Calculated properties

Formula; Case; Theory; Shortest bond from adsorbate O to surface Sn [Å]; Shortest hydrogen bond (O-H···F, from the adsorbate's H to the acceptor) [Å]; Largest change in C-O bond length on adsorption [Å]; Largest change in O-H bond length on adsorption [Å]; Largest change in C-H bond length on adsorption [Å]
HCOOH adsorbed on fluorinated rutile SnO2(110), with 4.7 terminal F and 4.7 bridging F per nm²; coverage 0.78 per nm², intact; r²SCAN+rVV10; 2.25; 1.67; -0.054; 0.023; -0.005